Computed values

| Crystal | System | Method | Remark | Result |
|---|---|---|---|---|
| Cr-substituted polar orthorhombic Hf₀.₅Zr₀.₅O₂ with Cr on 12.5% of cation sites and 3.12% of the O sites vacant to compensate it | all stresses relaxed to zero, one SQS model Hf₁₄Zr₁₄Cr₄O₆₂, homogeneous (not domain-wall) switching with polar and spacer layers swapped | LDA | not checked against measurements | energy barrier for polarization reversal 21.2 meV per formula unit; total energy change on polarization reversal with the dopant configuration frozen 0.7 meV per formula unit; Ps = ΔP/2 along the c axis 42.2 μC/cm2 |
| hydrogen transfer to the surface (Co(CH₂CHCH₂)(CO)₃* → Co(CH₂CHCH)(CO)₃* + H*) on Si-terminated CoSi₂(111) with an initial Si adatom density of 16.1 nm⁻² | cell cross-section 1.49 nm^2 | r2SCAN+rVV10//rev-vdW-DF2 | the same calculation in rev-vdW-DF2 missed its lab check on clean surfaces' barriers; the barrier may be too low, as DFT didn't follow the whole path | transition-state energy relative to the adsorbed reactant 0.62 eV; transition-state energy relative to the gas-phase reactant -0.60 eV |
| substitutionally In-doped Zn₂SnO₄ (P₄₁₂₂) (6.25% of Zn sites, 1.5×10²¹ cm⁻³) | dopants: neutral and periodic, site neighbors: 6 O, lattice: undoped r2SCAN, site symmetry: 2, SOC: off | LAK on r2SCAN geometries | not checked against measurements; another form is close in energy, and other methods may prefer it | VBM energy of the doped crystal relative to the pristine VBM, after alignment at the host cores -0.066 eV; VBM spectral weight 95 %; VBM weight on In 0.2 %; EC(doped) − EC(undoped) with the host cores aligned -0.115 eV; spectral weight retained by the conduction band edge 99 %; In character of the CBM 3.7 % |
| S/Ag(111) with 4.6 S atoms nm⁻² adsorbed on the originally clean surface | reaction H2S(g) → S(surface) + H2(g), 0.86 nm^2 surface supercell | rev-vdW-DF2//r2SCAN+rVV10 | r2SCAN+rVV10 missed its lab check; a rebuilt layer, which a real surface needn't reach | mean reaction energy between zero coverage and this coverage -0.43 eV |